CuZnSe2 (copper zinc selenide) [R3m] was studied in r2SCAN, where its wavelength (dip in reflectance) equals 570 nm and its reflectance (dip in reflectance) equals 3 %. Within r2SCAN, the Pa-Hg compound PaHg [P-6m2] is found to have a wavelength (dip in reflectance) of 510 nm and a reflectance (dip in reflectance) of 56 %. Ru3AlGe2 (ruthenium aluminum germanide) [P4/mmm] was studied in r2SCAN, where its wavelength (dip in reflectance) equals 740 nm and its reflectance (dip in reflectance) equals 30 %. the Sc-Mg-Ag compound ScMg2Ag2 [Cmmm] was studied in r2SCAN, where its wavelength (dip in reflectance) equals 660 nm and its reflectance (dip in reflectance) equals 56 %. Within r2SCAN, the Hf-Pd-Cu compound HfPd6Cu [P4/mmm] is found to have a wavelength (dip in reflectance) of 690 nm and a reflectance (dip in reflectance) of 47 %. Within r2SCAN, Li5Hg3 [Cmmm] is found to have a wavelength (dip in reflectance) of 700 nm and a reflectance (dip in reflectance) of 82 %. Ca2Zn5Ge3 (calcium zinc germanide) [Ibam] was studied in r2SCAN, where its wavelength (dip in reflectance) equals 670 nm and its reflectance (dip in reflectance) equals 51 %. SrSbAs [P21/m] was studied in r2SCAN+rVV10, where its wavelength (dip in reflectance) equals 520 nm and its reflectance (dip in reflectance) equals 29 %. Within r2SCAN, Sr2CeBiO6 (strontium cerium bismuth oxide) [P21/c] is found to have a wavelength (dip in reflectance) of 560 nm and a reflectance (dip in reflectance) of 10 %. Within r2SCAN, Sr3ScTa2O9 (strontium scandium tantalum oxide) [P-3m1] is found to have a wavelength (dip in reflectance) of 720 nm and a reflectance (dip in reflectance) of 2 %. Within r2SCAN, the Ir-Ag-Zn compound IrAgZn2 [P4/mmm] is found to have a wavelength (dip in reflectance) of 390 nm and a reflectance (dip in reflectance) of 35 %. BaAuGa [P213] was studied in r2SCAN, where its wavelength (dip in reflectance) equals 400 nm and its reflectance (dip in reflectance) equals 45 %.